TaW2SiGe (space group Pmc21) / DFT (PBEsol) / calculated band gap: 0.00 eV